First-principles data

* NiBi2O6 [P42/mnm, tetragonal], (001)-oriented surface, 9.8 Å thick layer: DFT (PBEsol) mean distance to the nearest neighbour 1.953 Å, distance between the film's outermost nuclei 8.022 Å, shortest distance between two atoms 1.814 Å
* Sc3As2S [P-3m1, trigonal], (10-10)-oriented surface, 9.8 Å thick layer: HSE06 hybrid DFT density of states within about 0.2 eV of the Fermi level 0.486 states/eV per atom
* LaPtNi2 [C2/m, monoclinic], neutral Ni vacancy defect, 36-atom supercell, referenced to the pure elements: DFT (PBEsol) (remark: doubtful: it relaxed to a cell whose proportions differ from the given one's by over 8%) defect formation energy 1.33 eV
* PtNi3B2 [Fmm2, orthorhombic]: DFT (PBEsol) volume 9.5 Å³/atom
* Hf3Rh2PdGaAl2 [Amm2, orthorhombic], (010)-oriented surface, 18.6 Å thick layer: r2SCAN meta-GGA surface energy 2.36 J/m2
* ScTi2VO6 [R3, rhombohedral], neutral Ti vacancy defect (site 1 of 2), periodic cell with 40 atoms: OFR2 density of states within about 0.4 eV of the Fermi level 0.291 states/eV per atom, spin polarisation near the Fermi level 39.39 %, net spin moment of the cell 12 μB, largest spin moment on one atom 2.232 μB
* RhCoP [P4/nmm, tetragonal], neutral P-on-Co antisite, 24-atom supercell, referenced to the pure elements: SOGGA (remark: doubtful: it includes the strain energy of another functional's geometry) defect formation energy 2.27 eV
* Fr2ThI6 [P-3m1, trigonal], (10-10)-oriented surface, 14.5 Å thick layer: PET-MAD-S 1.6+D3(BJ) (machine-learned potential) surface energy 0.15 J/m2